DFT results

Within HSEsol, Tl<sub>3</sub>NbSe<sub>4</sub> [I-43m] is found to have a magnetization M of 0.00 μB/atom.